DFT results

Formula	Space group	Method	Reflectance (450 nm) [%]	Reflectance (550 nm) [%]	Reflectance (633 nm) [%]	Reflectance (650 nm) [%]
rhombohedral TiSeS	R3m	r2SCAN+rVV10	26	34	50	52
tetragonal ZrTaIr<sub>6</sub>	P4/mmm	r2SCAN	60	52	48	48
rhombohedral La<sub>8</sub>GeBi<sub>3</sub>Te<sub>4</sub>	R-3m	r2SCAN+rVV10	34	33	32	31
tetragonal SrAu<sub>2</sub>Si<sub>2</sub>	I4/mmm	r2SCAN	48	41	47	48